{"formula": "Sc6Pt5Sn", "sg": "P2/m", "xc": "DFT-r2SCAN", "interband ε2 (0.5 eV)": 99, "interband ε2 (0.75 eV)": 51, "interband ε2 (1 eV)": 29, "interband ε2 (1.25 eV)": 17, "interband ε2 (1.5 eV)": 12, "interband ε2 (2 eV)": 8.4}
{"formula": "Mg₂InGa", "sg": "No. 123", "xc": "DFT-r2SCAN", "interband ε2 (3 eV)": 10, "interband ε2 (5 eV)": 1.6}
{"formula": "SrCuZn₂Ga", "sg": "No. 44", "xc": "DFT-r2SCAN", "interband ε2 (3 eV)": 4.6, "interband ε2 (5 eV)": 4.9}
{"formula": "LaIr₂SnGe", "sg": "No. 129", "xc": "DFT-r2SCAN", "interband ε2 (3 eV)": 11, "interband ε2 (5 eV)": 9.2}
{"formula": "Sr₆Sn₂NS", "sg": "No. 225", "xc": "r2SCAN+rVV10", "interband ε2 (0.5 eV)": 8.7, "interband ε2 (0.75 eV)": 4.0, "interband ε2 (1 eV)": 2.0, "interband ε2 (1.25 eV)": 0.86, "interband ε2 (1.5 eV)": 1.1, "interband ε2 (2 eV)": 4.1}
{"formula": "SrY₃", "sg": "No. 187", "xc": "DFT-r2SCAN", "interband ε2 (0.5 eV)": 34, "interband ε2 (0.75 eV)": 33, "interband ε2 (1 eV)": 23, "interband ε2 (1.25 eV)": 23, "interband ε2 (1.5 eV)": 21, "interband ε2 (2 eV)": 18}
{"formula": "Y₆RuZn₅", "sg": "No. 65", "xc": "DFT-r2SCAN", "interband ε2 (3 eV)": 12, "interband ε2 (5 eV)": 5.7}
{"formula": "NiCu3Al2", "sg": "Cmmm", "xc": "DFT-r2SCAN", "interband ε2 (3 eV)": 11, "interband ε2 (5 eV)": 8.6}
{"formula": "CuAu₉In₂", "sg": "No. 123", "xc": "DFT-r2SCAN", "interband ε2 (3 eV)": 8.2, "interband ε2 (5 eV)": 5.0}
{"formula": "CaAgZn₃", "sg": "No. 107", "xc": "DFT-r2SCAN", "interband ε2 (0.5 eV)": 59, "interband ε2 (0.75 eV)": 54, "interband ε2 (1 eV)": 34, "interband ε2 (1.25 eV)": 24, "interband ε2 (1.5 eV)": 23, "interband ε2 (2 eV)": 10}
{"formula": "Sr₄Pt₂Bi₅", "sg": "No. 10", "xc": "r2SCAN+rVV10", "interband ε2 (0.5 eV)": 45, "interband ε2 (0.75 eV)": 43, "interband ε2 (1 eV)": 27, "interband ε2 (1.25 eV)": 20, "interband ε2 (1.5 eV)": 17, "interband ε2 (2 eV)": 11}
{"formula": "Sr2Cu3ZnAs4", "sg": "P-4m2", "xc": "DFT-r2SCAN", "interband ε2 (0.5 eV)": 10, "interband ε2 (0.75 eV)": 10, "interband ε2 (1 eV)": 8.1, "interband ε2 (1.25 eV)": 5.4, "interband ε2 (1.5 eV)": 5.2, "interband ε2 (2 eV)": 7.3}
{"formula": "Co₂Ni₃Cu", "sg": "No. 123", "xc": "DFT-r2SCAN", "interband ε2 (3 eV)": 13, "interband ε2 (5 eV)": 4.1}
{"formula": "LaIrAl", "sg": "No. 62", "xc": "DFT-r2SCAN", "interband ε2 (0.5 eV)": 49, "interband ε2 (0.75 eV)": 35, "interband ε2 (1 eV)": 46, "interband ε2 (1.25 eV)": 35, "interband ε2 (1.5 eV)": 27, "interband ε2 (2 eV)": 16}
{"formula": "ZrCr₂", "sg": "No. 141", "xc": "DFT-r2SCAN", "interband ε2 (0.5 eV)": 56, "interband ε2 (0.75 eV)": 59, "interband ε2 (1 eV)": 44, "interband ε2 (1.25 eV)": 31, "interband ε2 (1.5 eV)": 27, "interband ε2 (2 eV)": 25}
{"formula": "Y2ZrN3", "sg": "I4/mmm", "xc": "DFT-r2SCAN", "interband ε2 (0.5 eV)": 0.16, "interband ε2 (0.75 eV)": 0.13, "interband ε2 (1 eV)": 0.31, "interband ε2 (1.25 eV)": 0.93, "interband ε2 (1.5 eV)": 1.0, "interband ε2 (2 eV)": 0.29}
{"formula": "Sc₃Pd₂Ag", "sg": "No. 123", "xc": "DFT-r2SCAN", "interband ε2 (0.5 eV)": 35, "interband ε2 (0.75 eV)": 21, "interband ε2 (1 eV)": 18, "interband ε2 (1.25 eV)": 9.0, "interband ε2 (1.5 eV)": 6.0, "interband ε2 (2 eV)": 5.3}
{"formula": "CaYbAgSi3", "sg": "Fmmm", "xc": "DFT-r2SCAN", "interband ε2 (3 eV)": 14, "interband ε2 (5 eV)": 7.9}
{"formula": "Sc3Ni4Sn4", "sg": "Immm", "xc": "DFT-r2SCAN", "interband ε2 (0.5 eV)": 44, "interband ε2 (0.75 eV)": 42, "interband ε2 (1 eV)": 36, "interband ε2 (1.25 eV)": 26, "interband ε2 (1.5 eV)": 18, "interband ε2 (2 eV)": 16}
{"formula": "AgGa", "sg": "No. 62", "xc": "DFT-r2SCAN", "interband ε2 (3 eV)": 12, "interband ε2 (5 eV)": 3.2}
{"formula": "Mg₂Ga₉Al", "sg": "No. 123", "xc": "DFT-r2SCAN", "interband ε2 (3 eV)": 6.4, "interband ε2 (5 eV)": 1.5}
{"formula": "V2W6Al", "sg": "C2/m", "xc": "DFT-r2SCAN", "interband ε2 (3 eV)": 23, "interband ε2 (5 eV)": 18}
{"formula": "LaAu₂Sn", "sg": "No. 194", "xc": "DFT-r2SCAN", "interband ε2 (0.5 eV)": 95, "interband ε2 (0.75 eV)": 49, "interband ε2 (1 eV)": 26, "interband ε2 (1.25 eV)": 14, "interband ε2 (1.5 eV)": 14, "interband ε2 (2 eV)": 14}
{"formula": "Nb5S2", "sg": "I4/mmm", "xc": "r2SCAN+rVV10", "interband ε2 (0.5 eV)": 89, "interband ε2 (0.75 eV)": 60, "interband ε2 (1 eV)": 39, "interband ε2 (1.25 eV)": 37, "interband ε2 (1.5 eV)": 34, "interband ε2 (2 eV)": 22}
{"formula": "Sc₆In₂N", "sg": "No. 225", "xc": "DFT-r2SCAN", "interband ε2 (0.5 eV)": 45, "interband ε2 (0.75 eV)": 17, "interband ε2 (1 eV)": 13, "interband ε2 (1.25 eV)": 22, "interband ε2 (1.5 eV)": 27, "interband ε2 (2 eV)": 16}
{"formula": "InGa₅", "sg": "No. 71", "xc": "DFT-r2SCAN", "interband ε2 (0.5 eV)": 205, "interband ε2 (0.75 eV)": 120, "interband ε2 (1 eV)": 90, "interband ε2 (1.25 eV)": 61, "interband ε2 (1.5 eV)": 46, "interband ε2 (2 eV)": 29}
{"formula": "CaAgIn", "sg": "No. 62", "xc": "DFT-r2SCAN", "interband ε2 (3 eV)": 6.7, "interband ε2 (5 eV)": 3.7}
{"formula": "Mg₅NiAg₄", "sg": "No. 123", "xc": "DFT-r2SCAN", "interband ε2 (3 eV)": 5.2, "interband ε2 (5 eV)": 2.8}
{"formula": "La₇Ru₂Ag₂", "sg": "No. 65", "xc": "DFT-r2SCAN", "interband ε2 (0.5 eV)": 70, "interband ε2 (0.75 eV)": 44, "interband ε2 (1 eV)": 33, "interband ε2 (1.25 eV)": 23, "interband ε2 (1.5 eV)": 18, "interband ε2 (2 eV)": 18}
{"formula": "LuPt₂Be", "sg": "No. 63", "xc": "DFT-r2SCAN", "interband ε2 (0.5 eV)": 52, "interband ε2 (0.75 eV)": 38, "interband ε2 (1 eV)": 32, "interband ε2 (1.25 eV)": 34, "interband ε2 (1.5 eV)": 24, "interband ε2 (2 eV)": 19}
{"formula": "RuAuZn₂", "sg": "No. 123", "xc": "DFT-r2SCAN", "interband ε2 (3 eV)": 11, "interband ε2 (5 eV)": 8.2}
{"formula": "YNiSn₃", "sg": "No. 107", "xc": "DFT-r2SCAN", "interband ε2 (0.5 eV)": 65, "interband ε2 (0.75 eV)": 48, "interband ε2 (1 eV)": 47, "interband ε2 (1.25 eV)": 44, "interband ε2 (1.5 eV)": 43, "interband ε2 (2 eV)": 29}